Task: estimate the DFT-r2SCAN result for Ca9Ge5(0001) surface (P63/m) (remark: on (0001), C next to Ca, H to Ge).
Answer: r2SCAN energy of CH4 fragments coadsorbed on neighboring sites 0.17 eV

Q: What does DFT-r2SCAN give for Na2MnO2(100) surface (C2/c) (remark: on (100), C next to Mn, H to Mn and Na)?
A: The r2SCAN energy of CH4 fragments coadsorbed on neighboring sites is 0.86 eV.

Q: What does DFT-r2SCAN give for MgNiGe(101) surface (Pnma) (remark: on (101), C next to Mg, H to Ni)?
A: The r2SCAN energy of CH4 fragments coadsorbed on neighboring sites is 0.35 eV.

Task: estimate the DFT-r2SCAN result for HfZr3CN3(100) surface (Pm-3m) (remark: on the Zr2CN side of (100), C next to Zr, H to C).
Answer: r2SCAN energy of CH4 fragments coadsorbed on neighboring sites 0.60 eV

Q: What does DFT-r2SCAN give for PrAgAl2(01-12) surface (R-3m) (remark: on (01−12), nearest to Al and Pr)?
A: The r2SCAN energy of CH4 fragments coadsorbed on neighboring sites is 0.71 eV.

Task: estimate the DFT-r2SCAN result for MgCdSn2As4(100) surface (I-4) (remark: on (100), C next to Mg, H to As).
Answer: r2SCAN energy of CH4 fragments coadsorbed on neighboring sites 1.12 eV

Task: estimate the DFT-r2SCAN result for the (10-10) surface of Re2B3 (P63/mmc) (remark: on (10−10), nearest to Re).
Answer: r2SCAN energy of CH4 fragments coadsorbed on neighboring sites -1.08 eV

Q: What does DFT-r2SCAN give for zinc-blende Ge0.5Si0.5(110) surface (remark: on (110), nearest to Si)?
A: The r2SCAN energy of CH4 fragments coadsorbed on neighboring sites is -0.23 eV.

Task: estimate the DFT-r2SCAN result for CdP4(100) surface (P21/c) (remark: on (100), C next to Cd, H to P).
Answer: r2SCAN energy of CH4 fragments coadsorbed on neighboring sites 1.11 eV

Q: What does DFT-r2SCAN give for HfVAs(112) surface (I4/mmm) (remark: on (112), next to Hf and V)?
A: The r2SCAN energy of CH4 fragments coadsorbed on neighboring sites is -1.87 eV.

Task: estimate the DFT-r2SCAN result for MgTiPt2(110) surface (Fm-3m) (remark: on (110), C next to Ti, H to Pt).
Answer: r2SCAN energy of CH4 fragments coadsorbed on neighboring sites 0.13 eV

Task: estimate the DFT-r2SCAN result for ScVGe(001) surface (I4/mmm) (remark: on (001), next to Sc).
Answer: r2SCAN energy of CH4 fragments coadsorbed on neighboring sites 1.26 eV

Task: estimate the DFT-r2SCAN result for chalcopyrite MgSiAs2(102) surface (remark: on (102), C next to Si, H to As).
Answer: r2SCAN energy of CH4 fragments coadsorbed on neighboring sites -0.46 eV

Q: What does DFT-r2SCAN give for the (101) surface of ScCoGe (Pnma) (remark: on (101), nearest to Co)?
A: The r2SCAN energy of CH4 fragments coadsorbed on neighboring sites is -0.45 eV.

Q: What does DFT-r2SCAN give for Ag2HgSiTe4(102) surface (I-42m) (remark: on (102), C next to Si, H to Te)?
A: The r2SCAN energy of CH4 fragments coadsorbed on neighboring sites is -0.08 eV.

Q: What does DFT-r2SCAN give for DyFe2Al2B(100) surface (P4/mmm) (remark: on the DyFeB side of (100), next to Dy and Fe)?
A: The r2SCAN energy of CH4 fragments coadsorbed on neighboring sites is -0.60 eV.